Calculated properties

compound	case	theory	remark	result	measured
monoclinic hafnium oxide	O-site Se (Se_O), on O bonded to 3 Hf at 2.08 Å on average, magnetization 1 μB per cell at charge +1 and 0 μB per cell at charge 0	r2SCAN meta-GGA	it has rearranged away from the named sites; one charge is never the lowest (negative U); this method missed its lab check	(+1/0) donor level above the valence band 1.30 eV; (+1/0) donor level below the conduction band 3.29 eV	-
gallium antimonide (GaSb)	Sb-site C (C_Sb)	HSE06 + a hydrogenic model with r2SCAN's band mass	an unsure finite-size correction; spin-orbit coupling matters here, and is left out; not checked against measurements	(0/-1) acceptor level above the valence band 0.02 eV; (0/-1) acceptor level below the conduction band 0.86 eV	-
silicon (Si)	Tl on a lattice site (Tl_Si)	DD-RSH-CAM	spin-orbit coupling matters here, and is left out; may be too deep; a charge may not be stable; this method missed its lab check	(0/-1) acceptor level above the valence band 0.45 eV; (0/-1) acceptor level below the conduction band 0.64 eV	Si (Fd-3m): defect level above the valence band = 0.26 eV (for Tl, acceptor, thermal activation energy)
aluminum nitride (AlN)	Al-site Cd (Cd_Al), spin-polarized, total moment 1 μB at charge state 0 and 0 μB at charge state -1	HSE06 hybrid DFT	-	(0/-1) acceptor level above the valence band 0.99 eV; (0/-1) acceptor level below the conduction band 4.61 eV	-
NH on S's site in free-standing monolayer 1T-SnS2	-	r2SCAN+rVV10+SOC	such values missed their lab check	(+2/0) transition level above the valence band -0.38 eV; (+2/0) transition level below the conduction band 2.33 eV; ε(+2/0) vs. vacuum -7.49 eV	-
ferroelectric lithium niobate	O-site Si (Si_O)	r2SCAN with HSE06 band edges + a polaron self-interaction correction	a charge may not be stable; the host's gap is unsure	(+2/+1) double donor level above the valence band 4.37 eV; (+2/+1) double donor level below the conduction band 0.67 eV	-
H atom at an interstitial site inside a suspended 2H-MoTe2 monolayer	-	r2SCAN+rVV10	such values missed their lab check	(+1/0) donor level above the valence band 0.72 eV; (+1/0) donor level below the conduction band 0.46 eV; ε(+1/0) vs. vacuum -4.36 eV; (0/-1) acceptor level above the valence band 1.30 eV; (0/-1) acceptor level below the conduction band -0.13 eV; ε(0/-1) vs. vacuum -3.77 eV	-
aluminum arsenide (AlAs)	Al vacancy (V_Al), ground-state configuration in each charge state	r2SCAN meta-GGA	the spin is unsure; not checked against measurements	(0/-1) acceptor level above the valence band 0.57 eV; pressure coefficient of the (0/-1) transition level relative to the valence band maximum -15 meV/GPa; pressure coefficient of the (0/-1) transition level relative to the conduction band, as depth below the CBM -5 meV/GPa	-